Task: estimate the PBEsol on r2SCAN geometries result for Sn-for-Ru substitution in amorphous Ru₅₀Ta₅₀ (mean over sites) (remark: not checked against measurements; a learned potential made the glass; only 1 site gave a value; sites were chosen for an easy hop of the host's atom).
Answer: impurity–vacancy binding energy with a neighboring V_Ru (positive values mean attraction) 0.38 eV and jump barrier into an adjacent ruthenium vacancy 0.66 eV

Q: What does RPBE on r2SCAN geometries give for Na-for-Ru substitution in amorphous Ru₃₇Ta₃₇N₂₆ (mean over sites) (remark: not checked against measurements; a learned potential made the glass; some hops differ from the host atom's; only 2 sites gave a value; sites were chosen for an easy hop of the host's atom)?
A: The impurity–vacancy binding energy with a neighboring V_Ru (positive values mean attraction) is 0.70 eV.

Q: What does PBEsol on r2SCAN geometries give for Ta-for-Ru substitution in amorphous Ru₅₀Ta₅₀ (mean over sites) (remark: not checked against measurements; a learned potential made the glass; only 2 sites gave a value; sites were chosen for an easy hop of the host's atom)?
A: The impurity–vacancy binding energy with a neighboring V_Ru (positive values mean attraction) is 0.04 eV and the jump barrier into an adjacent ruthenium vacancy is 0.38 eV.

Task: estimate the PBEsol on r2SCAN geometries result for Ag-for-Ru substitution in amorphous Ru₃₇Ta₃₇N₂₆ (mean over sites) (remark: not checked against measurements; a learned potential made the glass; only 1 site gave a value; sites were chosen for an easy hop of the host's atom).
Answer: impurity–vacancy binding energy with a neighboring V_Ru (positive values mean attraction) -0.11 eV

Q: What does RPBE on r2SCAN geometries give for Cu on Ru's site in amorphous Ru37Ta37N26 (mean over sites) (remark: not checked against measurements; a learned potential made the glass; only 1 site gave a value; sites were chosen for an easy hop of the host's atom)?
A: The impurity–vacancy binding energy with a neighboring V_Ru (positive values mean attraction) is 0.20 eV and the Q − Q_self for the vacancy hop, with Ru as the self-diffusing atom (barrier difference less binding) is -1.07 eV.

Q: What does RPBE on r2SCAN geometries give for Sn-for-Ru substitution in amorphous Ru₃₇Ta₃₇N₂₆ (mean over sites) (remark: not checked against measurements; a learned potential made the glass; only 1 site gave a value; sites were chosen for an easy hop of the host's atom)?
A: The impurity–vacancy binding energy with a neighboring V_Ru (positive values mean attraction) is -0.26 eV.

Task: estimate the r²SCAN result for Si-for-Ru substitution in amorphous Ru₃₇Ta₃₇N₂₆ (mean over sites) (remark: not checked against measurements; a learned potential made the glass; only 1 site gave a value; sites were chosen for an easy hop of the host's atom).
Answer: impurity–vacancy binding energy with a neighboring V_Ru (positive values mean attraction) 0.51 eV and Q − Q_self for the vacancy hop, with Ru as the self-diffusing atom (barrier difference less binding) -0.58 eV

Q: What does r²SCAN give for Al-for-Ru substitution in amorphous Ru₇₀Ta₃₀ (mean over sites) (remark: not checked against measurements; a learned potential made the glass; sites were chosen for an easy hop of the host's atom)?
A: The impurity–vacancy binding energy with a neighboring V_Ru (positive values mean attraction) is 0.15 eV and the jump barrier into an adjacent ruthenium vacancy is 0.26 eV.

Q: What does r²SCAN give for Mo-for-Ru substitution in amorphous Ru₈₀P₂₀ (mean over sites) (remark: not checked against measurements; a learned potential made the glass; sites were chosen for an easy hop of the host's atom)?
A: The impurity–vacancy binding energy with a neighboring V_Ru (positive values mean attraction) is 0.08 eV and the jump barrier into an adjacent ruthenium vacancy is 0.68 eV.

Q: What does RPBE on r2SCAN geometries give for Ge-for-Ru substitution in amorphous Ru₅₀Ta₅₀ (mean over sites) (remark: not checked against measurements; a learned potential made the glass; only 1 site gave a value; sites were chosen for an easy hop of the host's atom)?
A: The impurity–vacancy binding energy with a neighboring V_Ru (positive values mean attraction) is 0.22 eV and the jump barrier into an adjacent ruthenium vacancy is 0.89 eV.

Q: What does PBEsol on r2SCAN geometries give for W-for-Ru substitution in amorphous Ru₅₀Zr₅₀ (mean over sites) (remark: not checked against measurements; a learned potential made the glass; some hops differ from the host atom's; sites were chosen for an easy hop of the host's atom)?
A: The impurity–vacancy binding energy with a neighboring V_Ru (positive values mean attraction) is -0.39 eV.

Task: estimate the RPBE on r2SCAN geometries result for Zr on Ru's site in amorphous Ru50Ta50 (mean over sites) (remark: not checked against measurements; a learned potential made the glass; some hops differ from the host atom's; only 2 sites gave a value; sites were chosen for an easy hop of the host's atom).
Answer: impurity–vacancy binding energy with a neighboring V_Ru (positive values mean attraction) 0.38 eV

Q: What does r²SCAN give for Ti-for-Ru substitution in amorphous Ru₃₇Ta₃₇N₂₆ (mean over sites) (remark: not checked against measurements; a learned potential made the glass; some hops differ from the host atom's; only 1 site gave a value; sites were chosen for an easy hop of the host's atom)?
A: The impurity–vacancy binding energy with a neighboring V_Ru (positive values mean attraction) is 0.32 eV and the Q − Q_self for the vacancy hop, with Ru as the self-diffusing atom (barrier difference less binding) is -1.66 eV.

Task: estimate the r²SCAN result for Mg-for-Ru substitution in amorphous Ru₅₀Ta₅₀ (mean over sites) (remark: not checked against measurements; a learned potential made the glass; only 1 site gave a value; sites were chosen for an easy hop of the host's atom).
Answer: impurity–vacancy binding energy with a neighboring V_Ru (positive values mean attraction) 0.01 eV and jump barrier into an adjacent ruthenium vacancy 0.52 eV